According to HSE06, orthorhombic ordered Sr0.5Ca0.5Ag2GeS4 (P222, no. 16) has an average distance between Ca and its 8 nearest neighbours of 3.158 Å.
At the PBEsol level, cubic RaCaScSbO6 (F-43m, no. 216) (remark: doubtful) shows an electron effective mass m* of 0.38 m0.